Compound, Symmetry, Case, Method, Result
MgSiN2, P3m1, on the lattice of MgGeN2, DFT (PBEsol), mean nearest-neighbour distance 1.829 Å; avg. 1NN shell distance (Si site) 1.666 Å
GaB2N3, Cmcm, on the lattice of AlB2N3, r2SCAN+rVV10, mean nearest-neighbour distance 1.493 Å; average distance from the Ga site to its 3 nearest neighbors 1.785 Å
ice VIII (dihydrogen monoxide), -, under +3.6% shear between [110] and [001], PBE+D3(BJ), mean nearest-neighbour distance 0.990 Å; shortest H–neighbor distance in the first coordination shell 0.989 Å; distance from H to its farthest first-shell neighbor 0.993 Å
PNbS4, #82, "(001) plane strained biaxially by +2%, remaining dimensions unchanged", DFT (PBEsol), mean nearest-neighbour distance 2.170 Å; shortest P–neighbor distance in the first coordination shell 2.141 Å; distance from P to its farthest first-shell neighbor 2.141 Å
magnesium monoxide, #186, at the lattice parameters of ZnO, DFT (PBE), mean nearest-neighbour distance 1.997 Å; average distance from the Mg site to its 4 nearest neighbors 2.000 Å
intermetallic NbW2, #69, "(001) plane strained biaxially by +2.4%, remaining dimensions unchanged", DFT (PBE), mean nearest-neighbour distance 2.779 Å; shortest Nb–neighbor distance in the first coordination shell 2.847 Å; distance from Nb to its farthest first-shell neighbor 2.851 Å
GeSb2Se4, -, "two-dimensional structure, -2% in-plane uniaxial strain perpendicular to the shortest lattice vector", rev-vdW-DF2, mean nearest-neighbour distance 2.765 Å; geometric thickness (center to center of the outermost atoms) 10.60 Å; shortest Se–neighbor distance in the first coordination shell 2.609 Å; distance from Se to its farthest first-shell neighbor 2.996 Å; resulting in-plane strain in the transverse direction 0.626 %
Sn3SSe2, #65, under +3.6% shear between [100] and [001], DFT (PBEsol), mean nearest-neighbour distance 2.919 Å; shortest Se–neighbor distance in the first coordination shell 2.938 Å; distance from Se to its farthest first-shell neighbor 3.024 Å
zirconium molybdenum sulfide ZrMoS4, -, two-dimensional structure, DFT (PBEsol), mean nearest-neighbour distance 2.437 Å; geometric thickness (center to center of the outermost atoms) 3.185 Å; cell length a 3.299 Å; lattice constant b 5.835 Å; average distance from the Zr site to its 6 nearest neighbors 2.538 Å
NbSSe, -, "two-dimensional structure, +1.5% in-plane uniaxial strain perpendicular to the shortest lattice vector", DFT (PBE), mean nearest-neighbour distance 2.526 Å; geometric thickness (center to center of the outermost atoms) 3.221 Å; shortest Nb–neighbor distance in the first coordination shell 2.478 Å; distance from Nb to its farthest first-shell neighbor 2.637 Å; resulting in-plane strain in the transverse direction -0.505 %
HfTi2VO8, Pmmm, "+2% uniaxial strain along [001], other dimensions held", DFT (PBE), mean nearest-neighbour distance 1.975 Å; shortest O–neighbor distance in the first coordination shell 1.927 Å; distance from O to its farthest first-shell neighbor 2.114 Å
WC-type NbN, P-6m2, "+2% biaxial strain in the (0001) plane, other dimensions held", DFT (PBEsol), mean nearest-neighbour distance 2.241 Å; shortest N–neighbor distance in the first coordination shell 2.241 Å; distance from N to its farthest first-shell neighbor 2.241 Å
InBP2, #187, at the lattice parameters of GaBP2, rVV10, mean nearest-neighbour distance 2.099 Å; average distance from the In site to its 3 nearest neighbors 2.099 Å
ZrSn2PtSe8, C2/m, +4.5% shear strain between [001] and [010], r2SCAN meta-GGA, mean nearest-neighbour distance 2.601 Å; shortest Pt–neighbor distance in the first coordination shell 2.519 Å; distance from Pt to its farthest first-shell neighbor 2.561 Å
tantalum lead selenide TaPbSe2, #187, "-3% uniaxial deformation along [11-20], cell otherwise fixed", DFT (PBEsol), mean nearest-neighbour distance 2.670 Å; shortest Pb–neighbor distance in the first coordination shell 2.999 Å; distance from Pb to its farthest first-shell neighbor 2.999 Å
BST 50/50, #123, under +4.5% shear between [110] and [001], DFT (PBE), mean nearest-neighbour distance 2.144 Å; shortest O–neighbor distance in the first coordination shell 1.990 Å; distance from O to its farthest first-shell neighbor 1.994 Å